B3LYP-D4/C-PCM with no outer waters predicts that aqueous [GeF2(OH)]⁻ (trigonal pyramidal, singlet) has a O-H bond length of the most positive H of 0.970 Å, a zero-point energy of 40.9 kJ/mol and a coordination number of Ge of 3.
B3LYP-D4/C-PCM with no outer waters predicts that the aqueous species MnBr(H2O)5⁺ (octahedral, S = 5/2) has a O-H bond length of the most positive H of 0.971 Å, a zero-point energy of 315.7 kJ/mol and a coordination number of Mn of 6.
B3LYP-D4/C-PCM with no outer waters gives [Ge(C7H5O3)(OH)3(H2O)] in water (trigonal bipyramidal, singlet, ligand bound by 1 carboxyl O, protonated at phenolic O; ligand, in any protonation state: salicylate) a O-H bond length of the most positive H of 0.973 Å, a zero-point energy of 462.8 kJ/mol and a coordination number of Ge of 5.
B3LYP-D4/C-PCM with no outer waters gives [AsO3(H3SiO4)]²⁻ in aqueous solution (tetrahedral, singlet, ligand bound by 1 O, protonated at O ×3; ligand, in any protonation state: silicate) a O-H bond length of the most positive H of 0.969 Å, a zero-point energy of 149.0 kJ/mol and a coordination number of As of 4.